Computed values

Calculations on the recoil ejection of F from the surface of amorphous HfO2 with 6.7 OH per nm², then modified (added HF: 0.8 per nm²) (F atom 0.48 Å below the topmost atom, with 1 F-Hf bond to the surface, 8.904 eV recoil along the outward surface normal, 1.19 nm² cell, 0 K, single trajectory) with r2SCAN molecular dynamics (remark: the fragment may still share charge with the slab where its flight was stopped; a learned potential made the glass) yield a rise of the F (at 48.78 fs) of 3.56 Å and a rise of the F (at 57.78 fs) of 4.07 Å. Calculations on the recoil ejection of F from the surface of clean Mo(110) + 1.2 F/nm² (PKA: outermost F with 3 F–Mo bonds to the surface, E_PKA = 5.442 eV, direction: outward normal, cell: 0.84 nm², temperature: 0 K, one trajectory) with r2SCAN molecular dynamics (remark: the fragment may still share charge with the slab where its flight was stopped) yield a rise of the F (at 7.44 fs) of 0.54 Å, a rise of the F (at 15.84 fs) of 1.07 Å, a rise of the F (at 24.03 fs) of 1.51 Å, a rise of the F (at 35.73 fs) of 2.04 Å, a rise of the F (at 49.63 fs) of 2.57 Å and a rise of the F (at 62.33 fs) of 3.02 Å.